PBE+D3(BJ) run on trigonal Se (remark: doubtful: it relaxed to a cell whose proportions differ from the given one's by over 8%) finished: G_Hill = 19.13 GPa, Young's modulus E in the Hill approximation = 46.71 GPa, elastic modulus C11 = 36.17 GPa, elastic modulus C12 = 9.44 GPa, elastic modulus C13 = 27.33 GPa [lab value: shear modulus = 9.2 GPa (hexagonal, 300 K, Voigt-Reuss-Hill average of measured single-crystal constants), Young's modulus = 23.4 GPa (trigonal, isotropic value calculated from elastic data), C11 = 18.7 GPa (hexagonal, single crystal, 300 K), C12 = 7.1 GPa (hexagonal, single crystal, 300 K), C13 = 26.2 GPa (hexagonal, single crystal, 300 K)]
MACE-MPA-0 (machine-learned potential) run on AlW2 (Fmmm) finished: G_Hill = 83.17 GPa, Young's modulus E in the Hill approximation = 223.1 GPa, isotropic Poisson ratio (VRH) = 0.342, longitudinal sound speed in the polycrystalline material = 4.943 km s⁻¹, S-wave velocity of the polycrystalline material = 2.425 km s⁻¹, θ_D from the mean sound velocity = 325.6 K
PET-MAD-S 1.6+D3(BJ) (machine-learned potential) run on ordered Mg0.375Cd0.625Te (Amm2), ordered Amm2 structure with 54% unlike-atom pairs finished: G_Hill = 11.76 GPa, Young's modulus E in the Hill approximation = 32.05 GPa
PET-MAD-S 1.6 (machine-learned potential) run on CsCl-type MgRh finished: G_Hill = 69.23 GPa, Young's modulus E in the Hill approximation = 172.8 GPa, elastic modulus C11 = 190.6 GPa, elastic modulus C12 = 75.86 GPa, elastic modulus C44 = 78.50 GPa, isotropic Poisson ratio (VRH) = 0.248